DFT results

r2SCAN meta-GGA run on hexagonal Ga2Ni3Zr (P63/mmc) finished: interband contribution to ε_2 at 3 eV = 14, interband contribution to ε_2 at 5 eV = 8.8
r2SCAN meta-GGA run on Ba3ScIn4 (P4/mmm) finished: 450 nm reflectance = 48 %, 550 nm reflectance = 53 %, 633 nm reflectance = 59 %, 650 nm reflectance = 61 %